First-principles data

r2SCAN+rVV10 with HSE06 band edges run on AcBi3S6 (P21/m), Ac vacancy, in the growth that favours it most (remark: further charges may be stable) finished: defect formation energy E^f for a mid-gap Fermi level = 1.60 eV
r2SCAN with HSE06 band edges run on Be2TeSe (I-42d, no. 122), hydrogen in an interstitial position (H_i), Δμ at the growth limit of lowest defect ΔH_f finished: defect formation energy E^f for a mid-gap Fermi level = 2.03 eV